We ran r2SCAN on a Zn atom (bonded to 4 O; 3.27 Å from the defect) at interstitial H (charge -1; as a hydroxyl; nearest metals Zn at 2.5 Å, Zn at 2.5 Å, In at 2.7 Å, Zn at 2.7 Å and Zn at 2.8 Å) in amorphous In-Ga-Zn oxide (In:Ga:Zn = 1:1:4) (remark: not checked against measurements; a learned potential made the glass; metals trap two of the electrons, and in HSE06 such forms are almost never as stable as charge +1; includes a lasting rearrangement of the glass; without the cell's charged background, about 0.2 eV higher per unit of positive charge; with the core hole its sign may differ) and found that its initial-state Zn 1s binding-energy shift (relative to its element's mean in the defect-free film) is -0.32 eV and its initial-state Zn 1s binding-energy shift (relative to the same atom without the defect) is -0.17 eV.
We ran r2SCAN on a Zn atom (neighbours O at 1.94, 1.96 and 2.03 Å; H at 1.70 Å; nearest metal Zn at 3.00 Å; 1.7 Å from the defect) at an O vacancy holding one H (charge -1; as H on metal; the missing O was bonded to 2 In and 2 Zn; nearest metals Zn at 1.8 Å, In at 2.3 Å, In at 2.4 Å, Zn at 2.7 Å and Zn at 3.6 Å) in amorphous In-Zn oxide (In:Zn = 1:5) (remark: not checked against measurements; a learned potential made the glass; it may ionize in a larger cell; metals trap two of the electrons, and in HSE06 such forms are almost never as stable as charge +1; without the cell's charged background, about 0.2 eV higher per unit of positive charge; with the core hole its sign may differ) and found that its initial-state Zn 1s binding-energy shift (relative to its element's mean in the defect-free film) is 0.49 eV and its initial-state Zn 1s binding-energy shift (relative to the same atom without the defect) is 0.67 eV.
When a Zn atom (bonded to 4 O; 3.65 Å from the defect) at an O vacancy holding one H (charge +1; as H on metal; the missing O was bonded to 2 In and 2 Zn; nearest metals In at 1.8 Å, In at 2.1 Å, Zn at 2.4 Å, Zn at 2.7 Å and Zn at 2.9 Å) in amorphous oxide with a metal composition of In:Ga:Zn = 5:1:6 is calculated with r2SCAN (remark: not checked against measurements; a learned potential made the glass; includes a lasting rearrangement of the glass; without the cell's charged background, about 0.2 eV higher per unit of positive charge; with the core hole its sign may differ), the initial-state Zn 1s binding-energy shift (relative to its element's mean in the defect-free film) is 0.23 eV and the initial-state Zn 1s binding-energy shift (relative to the same atom without the defect) is 0.14 eV.
When a Zn atom (bonded to 4 O; 3.86 Å from the defect) at an O vacancy (charge 0; the missing O was bonded to 2 Ga and 1 Zn; nearest metals Ga at 1.5 Å, Ga at 1.6 Å, Zn at 2.3 Å, Zn at 3.3 Å and Ga at 3.6 Å) in a-GaZnO (Ga:Zn = 1:1) is calculated with r2SCAN (remark: not checked against measurements; a learned potential made the glass; with the core hole its sign may differ), the initial-state Zn 1s binding-energy shift (relative to its element's mean in the defect-free film) is 0.18 eV and the initial-state Zn 1s binding-energy shift (relative to the same atom without the defect) is 0.20 eV.